DFT results

rev-vdW-DF2 run on surface reaction Rh(CH2CHCH2)2_ads → Rh(CH2CHCH2)_ads + CH2CHCH2_ads over Rh(100) finished: dTS(Rh-C), breaking bond = 3.08 Å, TS imaginary mode frequency with a frozen slab (absolute value) = 156 cm-1, net atomic Bader charges summed over the adsorbate in the transition state = -0.29 e, zero-point vibrational energy correction to the forward reaction barrier = -0.03 eV